Simulation summary

r²SCAN+rVV10 run on RbCdBr3 (Pnma) finished: electron band mass = 0.36 m₀
DFT (r2SCAN) run on Cu1 In3 La12 (P4/mmm, tetragonal) finished: density of states at the Fermi level = 1.16 per eV per atom
DFT (r2SCAN) run on Sc2 Sn3 (Fdd2, orthorhombic) finished: unscreened plasma frequency = 3.12 eV, √⟨v_F²⟩ = 4.13 ×10⁵ m/s, interconnect figure of merit ρλ = 22.3 ×10⁻¹⁶ Ω m², plasma frequency along the direction where it is lowest = 2.82 eV, largest principal value of ωp = 3.48 eV, ρλ product along the best axis = 18.1 ×10⁻¹⁶ Ω m²
DFT (r2SCAN) run on Al2 Pu1 Si2 (Imma, orthorhombic) finished: ε1 at 633 nm = -0.65, imaginary relative permittivity (2nk) at 633 nm = 35